DFT results

formula; method; remark; result
Mg₂Si(110) [Fm3̄m] on top of MgO(100) [Fm3̄m]; r2SCAN+rVV10; -; "work of separation 0.49 J/m²; shortest distance across 2.10 Å; interface dipole 1.26 eV"
Sb(0001) on a HfO₂(001) (tetragonal zirconia type) substrate; r2SCAN+rVV10; this method failed a lab check: a work of adhesion's change between two substrates; "work of separation 0.36 J/m²; work of adhesion (at most twice the metal's surface energy) 0.36 J/m²"
NiS(112̄0) [R3m] on top of CrB₄(101) [Pnnm]; r2SCAN+rVV10; -; "work of separation 1.93 J/m²; shortest distance across 1.87 Å; contact potential 0.17 eV"
Fm-3m SrS(100) on P-62m SrAs(10-10); r2SCAN+rVV10; -; "work of separation 0.71 J/m²; shortest distance across 3.06 Å; interface dipole -0.24 eV"
CoSn(101̄0) [P6/mmm] on top of AlInP₂(001) [P4̄m2] [zincblende (100)]; r2SCAN+rVV10; this method failed a lab check: work of separation; work of separation 1.75 J/m²
HfN(100) [Fm3̄m] on top of ZnGeAs₂(110) [I4̄2d]; r2SCAN+rVV10; this method failed a lab check: work of separation; work of separation 1.77 J/m²
Y₂SiO₅(111̄) [C2/c] on top of Sr₂Si(010) [Pnma]; r2SCAN+rVV10; -; "work of separation 1.49 J/m²; shortest distance across 2.47 Å; interface dipole -1.30 eV"
ZnCr₂O₄(111) [Fd3̄m] on top of Sc₂O₂S(0001) [P6₃/mmc]; r2SCAN+rVV10; -; "work of separation 1.04 J/m²; shortest distance across 1.89 Å; interface dipole 0.90 eV"
Pt₂B(0001) [P6₃/mmc] on top of CuGaS₂(101) [I4̄2d]; r2SCAN+rVV10; this method failed a lab check: work of separation; work of separation 1.89 J/m²
AgGaS₂(110) [I4̄2d] on top of ZnSiAs₂(110) [I4̄2d], coincidence cell 2; r2SCAN+rVV10; -; "work of separation 0.84 J/m²; shortest distance across 2.13 Å; interface dipole 0.27 eV"
Zr₂Se(010) [Pnnm] on top of CoSi₂(111) [Fm3̄m]; r2SCAN+rVV10; -; "work of separation 3.32 J/m²; shortest distance across 2.52 Å; contact potential -1.61 eV"
TiSe₂(0001) [P3̄m1] on top of MnIr(110) [P4/mmm]; r2SCAN+rVV10; -; "work of separation 1.74 J/m²; shortest distance across 2.42 Å; contact potential 0.78 eV"